B19 VPt (Pmma), (001) surface, 4.7 Å film | r2SCAN meta-GGA | mean NN distance: 2.606 angstrom | separation of the film's two opposite outermost atomic planes: 2.833 angstrom | minimum atomic pair distance r$_{min}$: 2.606 angstrom